CsCl-type CuBe; DFT (LDA); density of states N(E) averaged over approximately EF ± 0.4 eV 0.253 states/eV per atom
cubic Rh7Sc4Ge6 in Im-3m, no. 229, Si-for-Ge substitution (Si(Ge)), 1 of 12 replaced; DFT-r2SCAN; density of states N(E) averaged over approximately EF ± 0.4 eV 0.408 states/eV per atom
kappa-Co3AlC in Pm-3m, Si substituting for Al, 12.5% Si; DFT-r2SCAN; density of states N(E) averaged over approximately EF ± 0.4 eV 0.704 states/eV per atom
trigonal AlIn3N3P in P3m1, no. 156, O-for-N substitution (O(N)) (next to 1 Al), 1 of 12 replaced; DFT-r2SCAN; density of states N(E) averaged over approximately EF ± 0.4 eV 0.098 states/eV per atom
hexagonal PdSrSb in P63/mmc, no. 194, Ag-for-Pd substitution (Ag(Pd)), 1 of 12 replaced; DFT-PBEsol; density of states N(E) averaged over approximately EF ± 0.4 eV 0.562 states/eV per atom
CuAl2O4 in Fd-3m; AM05; density of states N(E) averaged over approximately EF ± 0.4 eV 0.516 states/eV per atom; spin polarization near EF -57.70 %; maximum site-projected spin moment 0.611 μ_B
tetragonal Pt4Co3Fe in I4/mmm, no. 139; TM; density of states N(E) averaged over approximately EF ± 0.4 eV 0.840 states/eV per atom; spin polarization near EF -50.83 %; maximum site-projected spin moment 3.072 μ_B
tetragonal Pt2IrZr in P4/mmm, no. 123, Nb-for-Zr substitution (Nb(Zr)), 1 of 8 replaced; DFT-HSE06; density of states N(E) averaged over approximately EF ± 0.4 eV 0.418 states/eV per atom
tetragonal NiY5Se4 in I4/m, no. 87, S-for-Se substitution (S(Se)), 1 of 12 replaced; DFT-r2SCAN; density of states N(E) averaged over approximately EF ± 0.4 eV 0.595 states/eV per atom
SnMo6Se8 Chevrel phase, neutral Se-site vacancy (V(Se)) (3-fold site), simulation box of 30 atoms; OFR2; density of states N(E) averaged over approximately EF ± 0.4 eV 0.479 states/eV per atom
monoclinic NiPd3Se8 in C2/m, no. 12; HSE06+D3(BJ); density of states N(E) averaged over approximately EF ± 0.4 eV 0.297 states/eV per atom
Ti2Ni in Fd-3m, La substituting for Ti (14-fold site), 1 in 16; DFT-r2SCAN; density of states N(E) averaged over approximately EF ± 0.4 eV 1.358 states/eV per atom
C15 Cr2Ta, Bi-for-Cr substitution (Bi(Cr)), 1 of 16 replaced; HSE03; density of states N(E) averaged over approximately EF ± 0.4 eV 0.636 states/eV per atom
tetragonal Al12Ga3Zn in P4/mmm, no. 123, neutral Al-site vacancy (V(Al)) (site 2 of 5), simulation box of 32 atoms; DFT-PBEsol; density of states N(E) averaged over approximately EF ± 0.4 eV 0.410 states/eV per atom
Hf6PtBi in Pm-3, neutral Bi vacancy, 32-atom cell; DFT-PBEsol; density of states N(E) averaged over approximately EF ± 0.4 eV 0.950 states/eV per atom
Ga2Al3N3P2 in R3m, S substituting for P (next to 1 Al and 3 Ga), 1 in 8; MS-PBEl; density of states N(E) averaged over approximately EF ± 0.4 eV 0.078 states/eV per atom